Crystal	Case	Functional	Remark	Gibbs energy rise at 25 °C (between the two points that set ωB97M-V's barrier) [kJ/mol]
breaking of the Ta-O bond in a cluster model of Ta2O5, TaO(OH)2-OTaO(OH)2, on reaction with HCl in the aqueous phase	explicit solvation by 3 extra waters, 1 molar etchant in preassociated form, bond from metal to entering group formed first	B3LYP-D4/C-PCM	this method missed its lab check; rough, as its top isn't a saddle; the metal has fewer neighbors than in many solids, so may react far more easily than its film; the metal may hold too few waters; ωB97M-V's barriers on metals are below measured ones; forms with a further bridge, which can be much lower, were left out	56.6
the aqueous oxidation of the Si-Si bond of SiH2-SiH2 in the ring SiH2(SiH2)4 (a cluster model of amorphous silicon) by peracetic acid	3 further explicit waters, etchant at 1 mol/L, multistep oxidation	B3LYP-D4/C-PCM	this method missed its lab check	105.5
the aqueous cleavage of the Ge-Si bond of Ge(SiH3)(OH)F-SiH3 (a cluster model of SiGe) by F⁻	3 further explicit waters, etchant at 1 mol/L, associative path	B3LYP-D4/C-PCM	this method missed its lab check; B3LYP-D4 and ωB97M-V disagree, so the saddle may be misplaced; ωB97M-V's barriers for Ge and SiGe are far above those from measured etch rates	159.6
aqueous hydrolysis of the Si-O bond of the silicon cluster model SiH(SiH3)2-OH	neat H₂O, associative path, 3 added explicit H₂O	B3LYP-D4/C-PCM	this method missed its lab check	103.1
aqueous-phase Ge–Cl scission of Ge(OH)3-Cl by HCl	associative mechanism, 3 additional explicit waters, preformed etchant complex at 1 mol/L	B3LYP-D4/C-PCM	this method missed its lab check	19.6
Ge-Ge bond cleavage by F⁻ in the germanium cluster model Ge(OH)2F-GeH3 in water	associative pathway, 3 additional explicit waters, etchant concentration 1 mol/L	B3LYP-D4/C-PCM	this method missed its lab check; B3LYP-D4 and ωB97M-V disagree, so the saddle may be misplaced; a lower path may exist; ωB97M-V's barriers for Ge and SiGe are far above those from measured etch rates	175.0
breaking of the Si-O bond in a cluster model of SiO2, Si(OH)3-OSi(OH)3, on reaction with HF in the aqueous phase	associative pathway, 4 additional explicit waters, etchant concentration 1 mol/L	B3LYP-D4/C-PCM	this method missed its lab check	46.9
breaking of the Cd-Se bond in a cluster model of CdSe, Cd(OH)(H2O)2-SeH, on reaction with HCl in the aqueous phase	explicit solvation by 3 extra waters, 1 molar etchant in preassociated form, bond from metal to entering group formed first	B3LYP-D4/C-PCM	this method missed its lab check; the metal has fewer neighbors than in many solids, so may react far more easily than its film; the metal may hold too few waters; ωB97M-V's barriers on metals are below measured ones	59.5